hydroxylated monoclinic HfO2(-111), with 2.3 terminal OH and 2.3 bridging OH per nm², C atom (in C2CoNO3; bonded to O and Co; one of 2 alike) of the adsorbed product of the step Co(CO)3(NO) → Co(CO)2(NO)* + CO, coverage 0.76 per nm² by r2SCAN on r2SCAN+rVV10 geometries (remark: the product may have lower forms) → Bader charge of C (ground state) 0.91 e